Q: What does r²SCAN (VASP) give for C_Si at a single Shockley stacking fault (1SSF) of type (3,1) on (0001) in silicon carbide (P6₃mc) (4H polytype, Zhdanov stacking sequence running towards the silicon face, in the 0 charge state)?
A: The QTAIM charge of C in the site adjacent to the fault plane is 0.1 e, the shortest carbon–carbon interatomic distance for the site closest to the fault is 1.681 Å, the distance of the C atom from its nominal position when occupying the site nearest the fault plane is 0.00 Å, the net atomic charge of C from Bader analysis, far from the fault is 0.1 e, the minimum C–C separation far from the fault plane is 1.676 Å and the off-site shift Δr(C) at a site remote from the fault is 0.01 Å.

Task: estimate the r²SCAN on r²SCAN+rVV10 geometries result for a C atom (in C3H9Si; bonded to 3 H and Si, and to Ru of the surface; one of 2 alike) of reacted SiMe3Cl (split into C3H9Si (on Ru) and Cl (on Ru)) on bare (0001)-oriented ruthenium surface (areal coverage of 0.99 per square nanometer) (remark: other products may be lower).
Answer: Bader charge on C in the ground state -0.76 e, Bader charge on C in the core-hole state, including the charge of the hole -1.39 e and change in adsorbate Bader electron population from the ground state to the core-hole state (overestimates electron transfer) 0.61

Q: What does r²SCAN on r²SCAN+rVV10 geometries give for a C atom (in a molecule with no bond to the surface; bonded to 3 H and C; 3.3 Å above the adsorbate-free surface's top heavy atom) of intact adsorbed acetylacetone (enol) on α-cristobalite SiO2(101) with 2.4 OSiMe3 and 2.4 OH per nm² (coverage 0.61 per nm²) (remark: one of several forms of this termination; at best metastable, as a reacted form is lower)?
A: The Bader charge on C in the ground state is 0.02 e, the Bader charge on C in the core-hole state, including the charge of the hole is -1.13 e and the change in adsorbate Bader electron population from the ground state to the core-hole state (overestimates electron transfer) is 0.05.

Q: What does r²SCAN on r²SCAN+rVV10 geometries give for a C atom (in CHO2; bonded to H and 2 O) of reacted HCOOH (split into CHO2 (on Al) and H (on O)) on a-Al₂O₃ functionalized with OH at 7.2 groups/nm² (areal coverage of 0.90 per square nanometer) (remark: one small patch, and a learned potential made the glass; the surface is metastable, as it has a lower form; other products may be lower)?
A: The Bader charge on C in the ground state is 1.73 e.

Q: What does DFT (r2SCAN) give for the hydrogen-carbon pair (Hᵢ–C_{N}) in disilicon dinitride oxide (Cmc2₁) (charge 0, atom: C with 1 H at 1.11 Å and 3 Si at 1.82 to 1.83 Å, part of the defect)?
A: The ground-state Bader charge of C is -2.17 e.

Q: What does r²SCAN on r²SCAN+rVV10 geometries give for a C atom (in C10H31N5Ta; bonded to 3 H and N; one of 10 alike) of reacted Ta(NMe2)5 (turned into C10H31N5Ta (with H from the slab, on Ga and O)) on a-InGaZnO₄ functionalized with OH at 6.9 groups/nm² (areal coverage of 0.86 per square nanometer) (remark: one small patch, and a learned potential made the glass; the surface is metastable, as it has a lower form; other products may be lower)?
A: The Bader charge on C in the ground state is 0.40 e, the Bader charge on C in the core-hole state, including the charge of the hole is -0.78 e, the change in adsorbate Bader electron population from the ground state to the core-hole state (overestimates electron transfer) is 0.13 and the difference between the highest and lowest initial-state C 1s shifts of like atoms is 0.47 eV.

Q: What does r²SCAN on r²SCAN+rVV10 geometries give for a C atom (in C7H10Ru; bonded to 3 C and Ru) of the adsorbed product of the step Si-H* + Ru(EtCp)(dmpd) → Si-Ru(EtCp)* + Hdmpd (dmpd = 2,4-dimethylpentadienyl) on Si(100)-(2×1), with one H on each dimer atom (coverage 0.85 per nm²) (remark: the product may have lower forms; less sure, as electrons probably drifted into a level that the hole pulls down)?
A: The Bader charge on C in the core-hole state, including the charge of the hole is -1.18 e and the change in adsorbate Bader electron population from the ground state to the core-hole state (overestimates electron transfer) is 0.45.

Task: estimate the r²SCAN on r²SCAN+rVV10 geometries result for a C atom (bonded to H, 2 C and Hf; one of 5 alike) of gaseous (cyclopentadienyl)tris(dimethylamido)hafnium (HfCp(NMe2)3) (isolated gas-phase molecule).
Answer: Bader charge on C in the ground state -0.18 e, Bader charge on C in the core-hole state, including the charge of the hole -1.28 e and difference between the highest and lowest initial-state C 1s shifts of like atoms 0.06 eV